Relaxed structures from a DFT study of interstitial H at the Cd core of the 30° Shockley partial in CdTe (F-43m)

They can include metastable forms and reference structures, such as a clean host or a free molecule. Learned potentials proposed many of the starting structures, and made any amorphous part.

The defect in the perfect supercell (Cd288HTe288), relaxed in r2SCAN:
577
Lattice="24.0947 -22.7167 0 24.0947 22.7167 0 0 0 18.5481" pbc="T T T"
Te 24.094 -19.87 0.004
Cd 26.773 -18.926 0.004
Te 18.738 -16.083 0.005
Te 26.767 -16.088 0.005
Cd 21.416 -15.137 0.005
Cd 29.442 -15.145 0.006
Te 13.386 -12.301 0.003
Te 21.414 -12.3 0.004
Te 29.439 -12.305 0.005
Cd 16.062 -11.353 0.004
Cd 24.09 -11.354 0.005
Cd 32.111 -11.361 0.01
Te 16.062 -8.515 0.003
Te 24.089 -8.516 0.004
Te 32.102 -8.521 0.01
Cd 10.713 -7.569 0.003
Cd 18.738 -7.568 0.004
Cd 26.763 -7.569 0.006
Cd 34.763 -7.565 0.031
Te 10.71 -4.73 0.004
Te 18.739 -4.729 0.004
Te 26.768 -4.73 0.005
Te 34.799 -4.729 0.005
Te 42.853 -4.71 0.025
Cd 5.362 -3.781 0.004
Cd 13.388 -3.785 0.004
Cd 21.416 -3.784 0.004
Cd 29.442 -3.782 0.006
Cd 37.466 -3.765 0.021
Te 5.356 -0.943 0.005
Te 13.386 -0.945 0.004
Te 21.418 -0.944 0.004
Te 29.448 -0.944 0.004
Te 37.48 -0.934 0.005
Te 45.517 -0.935 0.006
Cd 0.008 0.011 0.005
Cd 8.035 0.001 0.004
Cd 16.063 -0.002 0.004
Cd 24.094 -0.001 0.004
Cd 32.122 0.006 0.005
Cd 40.156 0.015 0.008
Te 8.03 2.841 0.005
Te 16.063 2.84 0.005
Te 24.098 2.839 0.005
Te 32.127 2.843 0.004
Te 40.158 2.849 0.004
Cd 10.707 3.782 0.005
Cd 18.742 3.776 0.006
Cd 26.774 3.785 0.004
Cd 34.802 3.792 0.004
Cd 42.834 3.798 0.007
Te 10.704 6.624 0.005
Te 18.746 6.621 0.01
Te 26.776 6.626 0.004
Te 34.805 6.629 0.003
Cd 13.38 7.558 0.008
Cd 21.425 7.563 0.008
Cd 29.454 7.572 0.004
Cd 37.481 7.578 0.003
Te 13.378 10.405 0.011
Te 21.426 10.409 0.01
Te 29.455 10.412 0.005
Cd 16.047 11.341 0.021
Cd 24.11 11.349 0.007
Cd 32.133 11.362 0.004
Te 16.073 14.19 0.022
Te 24.126 14.191 0.029
Te 32.13 14.2 0.003
Cd 18.733 15.187 0.044
Cd 26.804 15.152 0.01
Te 26.776 17.988 0.004
Cd 21.447 18.95 0.009
Cd 22.756 -18.923 2.324
Te 22.753 -16.086 2.323
Te 30.784 -16.09 2.323
Cd 17.4 -15.137 2.323
Cd 25.43 -15.141 2.323
Te 17.399 -12.299 2.322
Te 25.427 -12.302 2.323
Te 33.458 -12.305 2.324
Cd 12.05 -11.354 2.322
Cd 20.076 -11.353 2.323
Cd 28.102 -11.356 2.325
Cd 36.129 -11.359 2.33
Te 12.05 -8.515 2.321
Te 20.075 -8.515 2.322
Te 28.1 -8.517 2.325
Te 36.138 -8.519 2.323
Cd 14.726 -7.568 2.322
Cd 22.75 -7.569 2.322
Cd 30.77 -7.567 2.332
Cd 38.809 -7.565 2.339
Te 6.697 -4.73 2.322
Te 14.725 -4.729 2.322
Te 22.754 -4.73 2.322
Te 30.784 -4.73 2.324
Te 38.819 -4.729 2.323
Cd 9.375 -3.783 2.322
Cd 17.402 -3.785 2.322
Cd 25.43 -3.784 2.323
Cd 33.457 -3.779 2.326
Cd 41.489 -3.766 2.341
Te 1.341 -0.942 2.323
Te 9.371 -0.944 2.323
Te 17.402 -0.944 2.323
Te 25.433 -0.945 2.323
Te 33.464 -0.943 2.322
Te 41.497 -0.935 2.324
Cd 4.02 0.005 2.323
Cd 12.049 0 2.323
Cd 20.079 -0.002 2.323
Cd 28.109 0.002 2.322
Cd 36.137 0.01 2.326
Cd 44.176 0.011 2.325
Te 4.015 2.843 2.323
Te 12.047 2.84 2.323
Te 20.081 2.839 2.324
Te 28.113 2.841 2.322
Te 36.142 2.846 2.323
Te 44.173 2.847 2.323
Cd 6.692 3.787 2.323
Cd 14.724 3.781 2.324
Cd 22.759 3.782 2.323
Cd 30.788 3.788 2.322
Cd 38.817 3.796 2.322
Te 14.724 6.624 2.324
Te 22.762 6.624 2.325
Te 30.791 6.627 2.322
Te 38.818 6.632 2.322
Cd 9.364 7.57 2.324
Cd 17.4 7.563 2.325
Cd 25.441 7.567 2.324
Cd 33.467 7.576 2.322
Te 17.404 10.408 2.325
Te 25.441 10.408 2.326
Te 33.468 10.414 2.322
Cd 20.08 11.354 2.326
Cd 28.12 11.358 2.323
Te 20.088 14.196 2.325
Te 28.124 14.197 2.328
Cd 30.801 15.148 2.324
Cd 22.767 15.153 2.33
Te 22.765 17.988 2.326
Cd 25.446 18.938 2.325
Te 24.095 -19.872 4.641
Cd 26.772 -18.926 4.641
Te 18.738 -16.085 4.641
Te 26.769 -16.088 4.641
Cd 21.415 -15.138 4.641
Cd 29.445 -15.143 4.641
Te 13.386 -12.3 4.641
Te 21.413 -12.3 4.641
Te 29.443 -12.303 4.641
Cd 16.062 -11.352 4.641
Cd 24.089 -11.355 4.641
Cd 32.116 -11.357 4.641
Te 16.062 -8.514 4.641
Te 24.086 -8.516 4.641
Te 32.122 -8.518 4.642
Cd 10.717 -7.568 4.641
Cd 18.738 -7.568 4.641
Cd 26.759 -7.568 4.641
Cd 34.794 -7.568 4.641
Te 10.71 -4.729 4.641
Te 18.739 -4.729 4.641
Te 26.769 -4.73 4.641
Te 34.801 -4.731 4.641
Te 42.842 -4.731 4.64
Cd 5.364 -3.782 4.641
Cd 13.388 -3.784 4.641
Cd 21.416 -3.785 4.641
Cd 29.443 -3.781 4.641
Cd 37.472 -3.777 4.64
Te 5.356 -0.944 4.641
Te 13.387 -0.944 4.641
Te 21.418 -0.945 4.641
Te 29.448 -0.943 4.641
Te 37.481 -0.942 4.641
Te 45.516 -0.939 4.641
Cd 0.006 0.008 4.641
Cd 8.034 0.002 4.641
Cd 16.064 -0.001 4.641
Cd 24.095 -0.001 4.641
Cd 32.123 0.005 4.64
Cd 40.154 0.016 4.64
Te 8.03 2.842 4.641
Te 16.064 2.84 4.641
Te 24.098 2.84 4.641
Te 32.127 2.842 4.641
Te 40.157 2.85 4.641
Cd 10.707 3.784 4.641
Cd 18.741 3.781 4.641
Cd 26.775 3.783 4.641
Cd 34.802 3.793 4.641
Cd 42.835 3.795 4.641
Te 10.706 6.625 4.641
Te 18.743 6.625 4.641
Te 26.778 6.623 4.641
Te 34.804 6.631 4.641
Cd 13.38 7.566 4.641
Cd 21.421 7.568 4.641
Cd 29.455 7.572 4.641
Cd 37.48 7.579 4.641
Te 13.383 10.41 4.641
Te 21.422 10.411 4.641
Te 29.455 10.411 4.641
Cd 16.056 11.354 4.64
Cd 24.102 11.357 4.641
Cd 32.132 11.36 4.641
Te 16.069 14.195 4.64
Te 24.103 14.197 4.641
Te 32.136 14.199 4.641
Cd 18.744 15.149 4.64
Cd 26.783 15.149 4.641
Te 26.78 17.986 4.641
Cd 21.424 18.944 4.641
Cd 38.81 -7.565 6.942
Cd 41.489 -3.766 6.939
Cd 22.757 -18.923 6.958
Te 22.753 -16.086 6.959
Te 30.784 -16.09 6.96
Cd 17.4 -15.137 6.958
Cd 25.43 -15.141 6.959
Te 17.4 -12.299 6.959
Te 25.427 -12.302 6.959
Te 33.458 -12.305 6.959
Cd 12.05 -11.354 6.959
Cd 20.076 -11.353 6.96
Cd 28.102 -11.356 6.958
Cd 36.13 -11.359 6.952
Te 12.05 -8.515 6.96
Te 20.075 -8.515 6.96
Te 28.099 -8.517 6.958
Te 36.139 -8.518 6.958
Cd 14.726 -7.568 6.96
Cd 22.751 -7.569 6.96
Cd 30.769 -7.567 6.951
Te 6.697 -4.73 6.96
Te 14.725 -4.729 6.96
Te 22.754 -4.73 6.96
Te 30.784 -4.73 6.959
Te 38.82 -4.729 6.958
Cd 9.375 -3.783 6.96
Cd 17.402 -3.785 6.96
Cd 25.43 -3.784 6.959
Cd 33.457 -3.779 6.956
Te 1.342 -0.942 6.959
Te 9.371 -0.944 6.959
Te 17.402 -0.944 6.96
Te 25.433 -0.945 6.959
Te 33.464 -0.943 6.959
Te 41.497 -0.934 6.957
Cd 4.02 0.005 6.959
Cd 12.049 0 6.959
Cd 20.079 -0.002 6.959
Cd 28.109 0.002 6.96
Cd 36.137 0.011 6.955
Cd 44.176 0.012 6.956
Te 4.015 2.843 6.959
Te 12.047 2.841 6.96
Te 20.081 2.839 6.958
Te 28.113 2.841 6.96
Te 36.142 2.846 6.959
Te 44.173 2.847 6.959
Cd 6.692 3.787 6.959
Cd 14.724 3.781 6.959
Cd 22.759 3.782 6.958
Cd 30.789 3.788 6.959
Cd 38.817 3.796 6.959
Te 14.724 6.624 6.958
Te 22.762 6.624 6.957
Te 30.791 6.627 6.959
Te 38.819 6.632 6.959
Cd 9.365 7.57 6.958
Cd 17.4 7.563 6.956
Cd 25.441 7.567 6.957
Cd 33.467 7.576 6.96
Te 17.404 10.408 6.956
Te 25.441 10.408 6.955
Te 33.468 10.414 6.959
Cd 20.08 11.354 6.955
Cd 28.12 11.358 6.958
Te 20.087 14.196 6.956
Te 28.124 14.197 6.953
Cd 30.802 15.148 6.957
Cd 22.766 15.153 6.951
Te 22.765 17.989 6.955
Cd 25.446 18.938 6.957
Cd 18.734 15.188 9.238
Te 24.094 -19.87 9.277
Cd 26.773 -18.926 9.277
Te 18.739 -16.083 9.277
Te 26.767 -16.088 9.278
Cd 21.416 -15.137 9.277
Cd 29.443 -15.145 9.277
Te 13.386 -12.301 9.278
Te 21.414 -12.3 9.278
Te 29.439 -12.305 9.277
Cd 16.063 -11.353 9.278
Cd 24.09 -11.354 9.278
Cd 32.112 -11.361 9.273
Te 16.063 -8.515 9.278
Te 24.089 -8.515 9.278
Te 32.101 -8.521 9.273
Cd 10.713 -7.569 9.278
Cd 18.739 -7.568 9.278
Cd 26.764 -7.569 9.277
Cd 34.762 -7.565 9.251
Te 10.71 -4.73 9.278
Te 18.739 -4.729 9.278
Te 26.769 -4.73 9.278
Te 34.8 -4.729 9.277
Te 42.853 -4.709 9.255
Cd 5.362 -3.781 9.278
Cd 13.387 -3.785 9.278
Cd 21.416 -3.784 9.278
Cd 29.442 -3.782 9.276
Cd 37.466 -3.764 9.26
Te 5.356 -0.943 9.277
Te 13.386 -0.945 9.278
Te 21.418 -0.944 9.278
Te 29.448 -0.944 9.278
Te 37.479 -0.933 9.276
Te 45.517 -0.935 9.276
Cd 0.009 0.012 9.276
Cd 8.035 0.002 9.278
Cd 16.063 -0.002 9.278
Cd 24.095 -0.001 9.277
Cd 32.122 0.006 9.276
Cd 40.156 0.015 9.273
Te 8.03 2.841 9.278
Te 16.064 2.84 9.277
Te 24.098 2.839 9.276
Te 32.127 2.843 9.278
Te 40.158 2.849 9.277
Cd 10.707 3.783 9.277
Cd 18.742 3.776 9.276
Cd 26.774 3.785 9.277
Cd 34.802 3.792 9.277
Cd 42.834 3.798 9.275
Te 10.704 6.625 9.277
Te 18.746 6.621 9.272
Te 26.776 6.626 9.277
Te 34.805 6.629 9.278
Cd 13.381 7.558 9.275
Cd 21.424 7.563 9.274
Cd 29.454 7.572 9.277
Cd 37.481 7.578 9.278
Te 13.378 10.405 9.271
Te 21.426 10.409 9.271
Te 29.455 10.412 9.276
Cd 16.047 11.341 9.261
Cd 24.109 11.349 9.274
Cd 32.133 11.362 9.277
Te 16.075 14.19 9.258
Te 24.126 14.191 9.252
Te 32.13 14.2 9.279
Cd 26.804 15.152 9.271
Te 26.776 17.989 9.278
Cd 21.448 18.95 9.273
Cd 38.702 -7.502 11.425
Cd 41.497 -3.762 11.54
Te 20.122 14.171 11.529
Cd 22.757 -18.921 11.595
Te 22.753 -16.084 11.596
Te 30.779 -16.092 11.596
Cd 17.401 -15.137 11.596
Cd 25.43 -15.14 11.596
Te 17.4 -12.3 11.597
Te 25.427 -12.302 11.597
Te 33.448 -12.31 11.595
Cd 12.05 -11.354 11.597
Cd 20.076 -11.353 11.596
Cd 28.102 -11.356 11.596
Te 12.049 -8.515 11.597
Te 20.076 -8.515 11.597
Te 28.1 -8.517 11.597
Te 36.085 -8.53 11.585
Cd 14.726 -7.568 11.597
Cd 22.752 -7.569 11.596
Cd 30.771 -7.567 11.595
Te 6.695 -4.73 11.596
Te 14.725 -4.729 11.597
Te 22.754 -4.73 11.597
Te 30.782 -4.73 11.596
Te 38.817 -4.701 11.595
Cd 9.374 -3.784 11.596
Cd 17.402 -3.784 11.597
Cd 25.43 -3.784 11.597
Cd 33.451 -3.776 11.589
Te 1.341 -0.943 11.595
Te 9.371 -0.945 11.596
Te 17.402 -0.944 11.597
Te 25.433 -0.945 11.597
Te 33.462 -0.941 11.596
Te 41.497 -0.934 11.596
Cd 4.021 0.003 11.595
Cd 12.048 -0.001 11.596
Cd 20.079 -0.002 11.597
Cd 28.109 0.002 11.596
Cd 36.135 0.011 11.594
Cd 44.177 0.018 11.588
Te 4.013 2.841 11.596
Te 12.046 2.84 11.596
Te 20.081 2.84 11.597
Te 28.112 2.841 11.596
Te 36.142 2.846 11.597
Te 44.172 2.852 11.595
Cd 6.691 3.785 11.596
Cd 14.724 3.779 11.595
Cd 22.76 3.779 11.595
Cd 30.788 3.789 11.596
Cd 38.818 3.795 11.596
Te 14.724 6.625 11.596
Te 22.763 6.621 11.591
Te 30.79 6.627 11.596
Te 38.819 6.631 11.597
Cd 17.406 7.546 11.589
Cd 9.36 7.564 11.593
Cd 25.442 7.567 11.596
Cd 33.467 7.576 11.596
Te 17.415 10.402 11.574
Te 25.444 10.41 11.593
Te 33.467 10.414 11.596
Cd 12.025 11.339 11.576
Cd 20.108 11.306 11.61
Cd 28.124 11.359 11.594
Te 28.117 14.199 11.598
Cd 22.82 15.145 11.559
Cd 30.796 15.148 11.597
Te 22.758 17.985 11.6
Cd 25.444 18.937 11.596
Te 24.097 -19.862 13.915
Cd 26.777 -18.922 13.915
Te 18.738 -16.084 13.915
Te 26.768 -16.085 13.915
Cd 21.415 -15.138 13.915
Cd 29.445 -15.143 13.915
Te 13.386 -12.301 13.915
Te 21.414 -12.3 13.915
Te 29.44 -12.304 13.915
Cd 16.063 -11.353 13.915
Cd 24.089 -11.354 13.915
Cd 32.112 -11.36 13.915
Te 16.062 -8.514 13.915
Te 24.089 -8.516 13.915
Te 32.107 -8.52 13.916
Cd 10.713 -7.569 13.915
Cd 18.739 -7.568 13.915
Cd 26.762 -7.569 13.915
Cd 34.767 -7.556 13.915
Te 10.71 -4.73 13.915
Te 18.74 -4.729 13.915
Te 26.769 -4.73 13.915
Te 34.79 -4.725 13.915
Te 42.836 -4.646 13.915
Cd 5.361 -3.784 13.915
Cd 13.387 -3.784 13.915
Cd 21.416 -3.785 13.915
Cd 29.442 -3.782 13.915
Cd 37.451 -3.767 13.914
Te 5.353 -0.946 13.915
Te 13.386 -0.944 13.915
Te 21.418 -0.945 13.915
Te 29.448 -0.944 13.915
Te 37.478 -0.937 13.915
Te 45.523 -0.904 13.915
Cd 0.023 0.021 13.915
Cd 8.032 -0.003 13.915
Cd 16.063 -0.002 13.915
Cd 24.095 -0.001 13.915
Cd 32.121 0.006 13.915
Cd 40.153 0.013 13.915
Te 8.025 2.836 13.915
Te 16.063 2.841 13.915
Te 24.097 2.84 13.915
Te 32.127 2.843 13.915
Te 40.157 2.846 13.915
Cd 10.702 3.771 13.915
Cd 18.741 3.778 13.915
Cd 26.774 3.784 13.915
Cd 34.802 3.793 13.915
Cd 42.834 3.796 13.915
Te 10.689 6.613 13.915
Te 18.743 6.624 13.915
Te 26.777 6.625 13.915
Te 34.804 6.63 13.915
Cd 13.365 7.531 13.915
Cd 21.428 7.542 13.915
Cd 29.455 7.573 13.915
Cd 37.481 7.578 13.915
Te 13.339 10.383 13.915
Te 21.451 10.393 13.915
Te 29.454 10.413 13.915
Cd 16.052 11.145 13.915
Cd 24.13 11.361 13.915
Cd 32.132 11.361 13.915
Te 15.662 14.057 13.911
Te 24.097 14.202 13.914
Te 32.131 14.2 13.915
H 17.242 14.621 13.904
Cd 26.784 15.149 13.915
Cd 19.434 15.391 13.917
Te 26.775 17.986 13.915
Cd 21.458 18.995 13.915
Cd 22.757 -18.921 16.235
Te 22.753 -16.084 16.234
Te 30.779 -16.092 16.235
Cd 17.4 -15.137 16.234
Cd 25.43 -15.14 16.234
Te 17.4 -12.3 16.233
Te 25.427 -12.302 16.234
Te 33.447 -12.31 16.236
Cd 12.05 -11.354 16.233
Cd 20.076 -11.353 16.234
Cd 28.102 -11.357 16.235
Te 12.049 -8.515 16.233
Te 20.076 -8.515 16.234
Te 28.1 -8.518 16.234
Te 36.086 -8.53 16.244
Cd 14.726 -7.568 16.233
Cd 22.752 -7.569 16.234
Cd 30.77 -7.568 16.236
Te 6.695 -4.73 16.233
Te 14.725 -4.729 16.233
Te 22.754 -4.73 16.234
Te 30.782 -4.73 16.234
Te 38.816 -4.702 16.234
Cd 9.374 -3.784 16.234
Cd 17.401 -3.784 16.233
Cd 25.43 -3.784 16.234
Cd 33.451 -3.776 16.24
Te 1.341 -0.943 16.235
Te 9.37 -0.945 16.234
Te 17.402 -0.944 16.234
Te 25.433 -0.945 16.234
Te 33.462 -0.941 16.234
Te 41.497 -0.934 16.233
Cd 4.021 0.003 16.235
Cd 12.048 -0.001 16.234
Cd 20.079 -0.002 16.233
Cd 28.108 0.002 16.234
Cd 36.134 0.011 16.235
Cd 44.177 0.018 16.242
Te 4.013 2.841 16.234
Te 12.046 2.84 16.234
Te 20.081 2.84 16.233
Te 28.112 2.841 16.233
Te 36.142 2.846 16.233
Te 44.172 2.852 16.235
Cd 6.691 3.784 16.235
Cd 14.724 3.779 16.235
Cd 22.76 3.778 16.235
Cd 30.788 3.789 16.233
Cd 38.818 3.795 16.234
Te 14.723 6.624 16.235
Te 22.763 6.621 16.238
Te 30.79 6.627 16.233
Te 38.819 6.631 16.233
Cd 17.406 7.545 16.241
Cd 9.36 7.564 16.238
Cd 25.442 7.567 16.233
Cd 33.467 7.576 16.233
Te 25.445 10.41 16.236
Te 33.467 10.414 16.233
Cd 20.108 11.305 16.22
Cd 28.125 11.359 16.235
Te 28.117 14.199 16.232
Cd 30.796 15.148 16.232
Te 22.758 17.985 16.23
Cd 25.444 18.937 16.233
Cd 41.496 -3.763 16.288
Te 17.415 10.401 16.256
Cd 12.024 11.339 16.253
Te 20.122 14.17 16.303
Cd 22.821 15.146 16.269
Cd 38.706 -7.504 16.397
